{"compound": "molybdenum mononitride", "space_group": "#194", "method": "optB88-vdW", "remark": "doubtful: it includes the strain energy of another functional's geometry", "total-energy difference E − E_P63mc [meV atom⁻¹]": 14.16}
{"compound": "15R-zinc monosulfide", "method": "Stillinger-Weber (force field)", "total-energy difference E − E_P63mc [meV atom⁻¹]": 0.00}
{"compound": "2H-carborundum", "space_group": "#186", "system": "started as wurtzite", "method": "r²SCAN", "total-energy difference E − E_P63mc [meV atom⁻¹]": 4.19}
{"compound": "rock-salt germanium carbide", "space_group": "#225", "method": "LDA", "remark": "doubtful: it includes the strain energy of another functional's geometry", "total-energy difference E − E_P63mc [meV atom⁻¹]": 808.8}